Simulation summary

1. Ta3Nb2CrC6 [P3m1], -4.5% uniaxial strain along [1-100], other dimensions held: DFT-PBEsol density of states within about 0.4 eV of the Fermi level 0.399 states/eV per atom, spin polarisation near the Fermi level 16.25 %, largest spin moment on one atom 1.380 μB, energy relative to the unstrained cell 43.57 meV/atom, uniaxial stress, positive in tension -30.29 GPa
2. PbGe₁₄Si [P3m1], at 3 GPa: hybrid DFT (HSE06) density of states within about 0.4 eV of the Fermi level 0.083 states/eV per atom
3. Cu₁₂Zn₃Sn [P4/mmm], at 16 GPa: DFT-PBEsol density of states within about 0.4 eV of the Fermi level 0.265 states/eV per atom
4. CdI2-type FeBr₂ [P-3m1], parallel (FM) spin order: hybrid DFT (HSE06) (remark: doubtful: the run may have ended in a false, metastable or unconverged electronic or spin state) density of states within about 0.4 eV of the Fermi level 0.523 states/eV per atom, spin polarisation near the Fermi level -100 %
5. CaPdSn4 [Cmcm]: DFT (r2SCAN) density of states within about 0.4 eV of the Fermi level 0.422 states/eV per atom
6. ordered ZrS₁.₂Te₀.₈ [P3m1]: rev-vdW-DF2 density of states within about 0.4 eV of the Fermi level 0.321 states/eV per atom
7. NbPt3 [P21/m], -3.6% biaxial strain in the (010) plane, other dimensions held: DFT-PBEsol density of states within about 0.4 eV of the Fermi level 0.482 states/eV per atom, energy relative to the unstrained cell 93.40 meV/atom, mean in-plane stress, positive in tension -29.44 GPa
8. Ir₈Li₃ZnGe₄ [I4/mmm]: mBEEF density of states within about 0.4 eV of the Fermi level 0.226 states/eV per atom
9. Ti₃TaCo₄Al₄ [Pmm2]: DFT (r2SCAN) density of states within about 0.4 eV of the Fermi level 0.916 states/eV per atom
10. NbV₂O₆ [P4₂/mnm]: DFT (r2SCAN) density of states within about 0.4 eV of the Fermi level 0.368 states/eV per atom, spin polarisation near the Fermi level 99.95 %, largest spin moment on one atom 1.459 μB
11. Au₇Ni₂In₂ [C2/m]: DFT-PBEsol density of states within about 0.4 eV of the Fermi level 0.794 states/eV per atom
12. HfTi₂PdNi₃P₄ [Pm], biaxial ε∥ = +1%, (001) plane: DFT-PBEsol density of states within about 0.4 eV of the Fermi level 0.388 states/eV per atom, energy relative to the unstrained cell 2.602 meV/atom, mean in-plane stress, positive in tension 2.915 GPa
13. CuCrO₄ [Cmcm], -0.8% axial strain in the [100] direction: DFT (r2SCAN) (remark: doubtful: this method may have relaxed the cell to another structure than the given one) density of states within about 0.4 eV of the Fermi level 0.296 states/eV per atom
14. Mo₄Ru₆CoNi [Cm], -0.75% axial strain in the [001] direction: r2SCAN+rVV10 density of states within about 0.4 eV of the Fermi level 0.985 states/eV per atom
15. Ba₂CoB₂O₆ [R-3m], biaxial ε∥ = +3.6%, (0001) plane: DFT-PBEsol (remark: doubtful: the average over energy may be far from the value at the Fermi level itself, and can even change the other way) density of states within about 0.4 eV of the Fermi level 0.324 states/eV per atom
16. Pd₃Ni₃Ag₂AuGa₆ [R3]: DFT (LDA) density of states within about 0.4 eV of the Fermi level 0.468 states/eV per atom